Computed values

Q: What does r2SCAN+U give for CuMn2CrO6 [No. 1]?
A: The log moment slope with log volume is 0.38 and the hydrostatic bulk modulus is 187 GPa.

Task: estimate the r2SCAN result for CuNi5S8 [F-43m].
Answer: log moment slope with log volume 5.64 and hydrostatic bulk modulus 105 GPa